[PBE+U] RbCrTa₂O₇ (Pmc2₁): ΔEf = -2.86 eV atom⁻¹
[PBE] LiZnSb (P4/nmm), +1.5% biaxial strain in the (100) plane, other dimensions held: computed band-gap energy = 0.00 eV
[rigid-ion Morse (force field)] Mg₂SnSiO₆ (R3): c44 = 51.60 GPa, νH = 0.302, longitudinal sound speed in the polycrystalline material = 7.477 km s⁻¹, shear sound speed (polycrystalline) = 3.980 km s⁻¹, Debye temperature (elastic) = 608.2 K
[HSE06@PBE] K₄InTaCl₁₂ (R3̄m), +3% equibiaxial strain in (0001), other strain components zero: computed band-gap energy = 3.46 eV
[PBE] Na₂PtO₂ (Immm): lowest zone-center optical phonon frequency (negative if imaginary) = 120.6 1/cm, mean electronic dielectric constant ε∞ = 4.452, orientationally averaged refractive index in the long-wavelength limit = 2.110
[LAK] PtIrCu₂ (R3m): density of electronic states g(E) within roughly 0.2 eV on either side of the Fermi level = 0.874 states/eV per atom, Fermi velocity averaged over the Fermi surface = 3.686 10⁵ m/s
[rev-vdW-DF2] InB₇N₈ (Cmm2), at a pressure of 2 GPa: unit-cell edge length a = 5.326 Å, lattice constant b = 12.30 Å, lattice constant c = 4.580 Å, density ρ = 3.350 g/cm3, average nearest-neighbor distance = 1.494 Å, shortest B–neighbor distance in the first coordination shell = 1.371 Å
[r2SCAN] Ti2W2AlC3 (P3m1), +0.5% biaxial strain in the (0001) plane: density of electronic states g(E) within roughly 0.4 eV on either side of the Fermi level = 0.281 states/eV per atom, strain energy Es = 0.902 meV per atom, mean biaxial stress (tension positive) = 2.479 GPa
[MACE-MPA-0 (machine-learned potential)] PtPdAu6 (P4/mmm): G_VRH = 32.57 GPa, isotropic Young's modulus in the Voigt–Reuss–Hill (VRH) scheme = 91.08 GPa, c11 = 175.8 GPa, c12 = 135.7 GPa, c13 = 136.3 GPa, c33 = 176.1 GPa
[GFN1-xTB (tight binding)] In₈N₇As (Fmm2): K0 = 72 GPa
[WC] TaTiN₂ (P4/mmm) (remark: doubtful): density of electronic states g(E) within roughly 0.2 eV on either side of the Fermi level = 0.405 states/eV per atom
[PBEsol] La₂ZrN₂S₂ (P6̄m2) (remark: doubtful: the gap is so narrow that the bands may be inverted): hole effective mass mh* harmonically averaged over directions = 0.187 m_e
[HSE06] Ge₂TeS₂Se, ultrathin sheet (remark: doubtful: this k-mesh is coarse for a metal): electron work function = 5.48 eV
[PBEsol] YIn₄N₅ (C2/m): lowest zone-center optical phonon frequency (negative if imaginary) = 111.2 1/cm
[PBE+U] Rb₃K₂Mn₃O₆ (I4̄2d): unit-cell edge length a = 8.751 Å, lattice constant c = 15.08 Å
[PBE+D3(BJ)] NbW₃Se₈ (Pmm2), -3% isotropic strain within the (010) plane (remark: doubtful): density of electronic states g(E) within roughly 0.4 eV on either side of the Fermi level = 0.300 states/eV per atom